rhombohedral Ba3Nb2O8(01-12) deposited on trigonal BaMg2Bi2(10-11)
functional: r2SCAN+rVV10 with HSE06 band edges
valence offset (film less substrate): -5.01 eV
conduction offset (film less substrate): 0.609 eV

tetragonal TiGa3(001)/cubic copper niobium sulfide (110), lattice match 3
functional: r2SCAN+rVV10 with HSE06 band edges
remark: this method failed a lab check: a barrier's change between two metals on one substrate
electron barrier: 1.01 eV
hole barrier: 1.57 eV

cubic silver(110) grown on orthorhombic strontium zirconate (010), lattice match 4
functional: r2SCAN+rVV10
remark: this method failed a lab check: work of separation
work of separation: 0.941 J/m²

Pnnm FeSe2(010) on P63/mmc K3Sb(10-11)
functional: r2SCAN+rVV10
work of separation: 0.872 J/m²
shortest distance across: 2.71 Å
interface dipole: 3.24 eV

monolayer phosphorene stacked on monolayer ZrSSe
functional: HSE06 with r2SCAN's spin-orbit shift
theoretical lower sheet's gap: 1.38 eV
theoretical upper sheet's gap: 1.55 eV

tetragonal SrZnF4(001) deposited on tetragonal strontium orthotitanate (001)
functional: r2SCAN+rVV10 with HSE06 band edges
valence offset (film less substrate): -2.97 eV
conduction offset (film less substrate): 1.15 eV

Fm-3m Pt(100) on R-3m CuCrO2(1-102)
functional: r2SCAN+rVV10 with HSE06 band edges
remark: this method failed a lab check: a barrier's change between two metals on one substrate
electron barrier: 2.08 eV
hole barrier: 1.18 eV

cubic cesium bromide (100) grown on cubic germanium(100)
functional: r2SCAN+rVV10
work of separation: 0.487 J/m²
shortest distance across: 2.53 Å
interface dipole: -0.407 eV